First-principles data

With rev-vdW-DF2, we obtain for the reaction RhCl2* → RhCl* + Cl* on Al/Rh-terminated RhAl(110) precovered with 7.9 CH per nm² (1.01 nm² cell) (remark: the barrier may be too high, as the path starts above the reactants' lowest state; the saddle has no imaginary mode on a rigid slab; the surface itself rearranges; the layer rearranges into a higher form than its reference, and a lower one may exist; the search may have missed a lower arrangement of the layer; the barrier may be too low, as DFT didn't follow the whole path) a stretched Rh-Cl bond length in the TS geometry (bond breaking) of 2.87 angstrom, a transition-state net Bader charge of the adsorbate of -1.80 e and a ZPVE correction to the forward barrier height of -0.01 eV.